crystal; case; theory; remark; segregation energy from a substitutional site in bulk Ir (negative if bound) [eV]
Sn in the Σ5 (001) twist grain boundary of FCC Ir; substituting on the most open Ir site, one solute atom per 0.74 nm²; DFT (r2SCAN); this method missed its lab check; -0.86
Mo at the coincidence interface of Ir(111) with bcc Ta(110); substituting on the most compressed Ir site, one solute atom per 0.77 nm², matched at 6:5 surface cells, rotated by 19.5°, Ta strained by 0.8% and -1.3%; DFT (r2SCAN); "not checked against measurements; an idealized interface, with no sites tried inside the Ta"; 0.15